Calculated properties

r2SCAN meta-GGA run on Sn3Pd (Cmce, #64), +3% equibiaxial strain in (100) (remark: doubtful) finished: energy relative to the unstrained structure = 18.09 meV per atom
SevenNet-l3i5 (machine-learned potential) run on Al4CuMn3 (Pmmm, #47), -1.2% equibiaxial strain in (001) finished: energy relative to the unstrained structure = 3.222 meV per atom, mean in-plane stress σ∥ (positive = tensile) = -3.498 GPa
DFT (PBEsol) run on aluminium monoselenide, atomically thin sheet, biaxially strained in plane by -2% finished: energy relative to the unstrained structure = 7.897 meV per atom, mean normal membrane stress (tension positive) = -2.051 N/m
PET-OMAD-S (machine-learned potential) run on In4BaSb2 (C2/m, #12), shear strain of +0.75% between the [001] and [010] directions finished: energy relative to the unstrained structure = 0.080 meV per atom, tangential stress = 0.121 GPa
PET-OMat-S (machine-learned potential) run on GaZnTiZr (I-4m2, #119), -2.4% equibiaxial strain in (001) finished: energy relative to the unstrained structure = 7.095 meV per atom, mean in-plane stress σ∥ (positive = tensile) = -2.737 GPa
DFT (PBEsol) run on D019 Ir3Mo, ε_biax = -1.5% in the (0001) plane, all other strains zero finished: energy relative to the unstrained structure = 18.95 meV per atom, mean in-plane stress σ∥ (positive = tensile) = -14.64 GPa
DFT-LDA run on MgHg3S2Se2 (R3m), -2% biaxial strain in the (0001) plane finished: energy relative to the unstrained structure = 6.275 meV per atom, mean in-plane stress σ∥ (positive = tensile) = -1.914 GPa
rev-vdW-DF2 run on Sb3S3O2 (I4/mmm, #139), -4.5% equibiaxial strain in (001) (remark: doubtful: two programs disagree under rev-vdW-DF2) finished: energy relative to the unstrained structure = 54.31 meV per atom
PET-OMat-S (machine-learned potential) run on Cu3Ag3In2 (R-3m), -1.5% biaxial strain in the (10-10) plane finished: energy relative to the unstrained structure = 2.557 meV per atom, mean in-plane stress σ∥ (positive = tensile) = -1.619 GPa
PET-OMAD-S (machine-learned potential) run on In2AlPdRh2Zr3 (Amm2, #38), ε_biax = +2% in the (001) plane, all other strains zero finished: energy relative to the unstrained structure = 11.86 meV per atom, mean in-plane stress σ∥ (positive = tensile) = 4.973 GPa
DFT (PBEsol) run on scheelite-type yttrium vanadate, -1.2% equibiaxial strain in (100) finished: energy relative to the unstrained structure = 2.451 meV per atom, mean in-plane stress σ∥ (positive = tensile) = -2.602 GPa
DFT (PBEsol) run on GaSc5N6 (C2/m, #12), ε_biax = +3% in the (001) plane, all other strains zero (remark: doubtful: two programs disagree under PBEsol) finished: energy relative to the unstrained structure = 30.15 meV per atom
DFT (PBEsol) run on WTiO5 (Pmc21, #26), ε = +1.5% along [100], all other strain components zero finished: energy relative to the unstrained structure = 1.458 meV per atom, uniaxial stress (+ tensile, − compressive) = 2.327 GPa
DFT (PBEsol) run on ordered Ga0.5Al0.5Bi (Pmm2, #25), ε_biax = +3% in the (001) plane, all other strains zero (remark: doubtful) finished: energy relative to the unstrained structure = 15.60 meV per atom
PET-OMAD-S+D3(BJ) (machine-learned potential) run on gamma-indium(II) selenide, uniaxial strain ∥ [1-100]: +1% finished: energy relative to the unstrained structure = 0.416 meV per atom, uniaxial stress (+ tensile, − compressive) = 0.507 GPa
SevenNet-0 (machine-learned potential) run on Ga2Ni4FeMn (P4/mmm, #123), uniaxial strain ∥ [001]: +1% finished: energy relative to the unstrained structure = 0.140 meV per atom, uniaxial stress (+ tensile, − compressive) = 0.390 GPa
r2SCAN meta-GGA run on TeO3 (R-3c), +2.25% shear strain between [1-100] and [11-20] finished: energy relative to the unstrained structure = 2.289 meV per atom, tangential stress = 2.824 GPa
MEAM (force field) run on Mn7Ni (Pmmm), +3% biaxial strain in the (001) plane finished: energy relative to the unstrained structure = 7.065 meV per atom, mean in-plane stress σ∥ (positive = tensile) = 2.730 GPa
SevenNet-l3i5 (machine-learned potential) run on tetragonal scheelite lutetium orthoniobate, +1.6% equibiaxial strain in (001) finished: energy relative to the unstrained structure = 6.111 meV per atom, mean in-plane stress σ∥ (positive = tensile) = 4.856 GPa
PET-MAD-S 1.6 (machine-learned potential) run on Sn2Y (Cmcm, #63), ε_biax = +2.4% in the (001) plane, all other strains zero finished: energy relative to the unstrained structure = 11.37 meV per atom, mean in-plane stress σ∥ (positive = tensile) = 2.749 GPa
PET-OMAD-S (machine-learned potential) run on KH2PO3Se (Cm, #8), shear strain of +2.4% between the [100] and [010] directions finished: energy relative to the unstrained structure = 0.541 meV per atom, tangential stress = 0.485 GPa
PET-OMAD-S (machine-learned potential) run on Fe2Zr2Ta3 (C2/m, #12), +2.4% equibiaxial strain in (001) finished: energy relative to the unstrained structure = 10.03 meV per atom, mean in-plane stress σ∥ (positive = tensile) = 3.898 GPa
r2SCAN meta-GGA run on ZnPt3Sc4 (P4/mmm, #123), -0.8% equibiaxial strain in (001) (remark: doubtful) finished: energy relative to the unstrained structure = 1.751 meV per atom
PET-OMat-S (machine-learned potential) run on hcp magnesium metal, +2% equibiaxial strain in (0001) finished: energy relative to the unstrained structure = 3.563 meV per atom, mean in-plane stress σ∥ (positive = tensile) = 1.208 GPa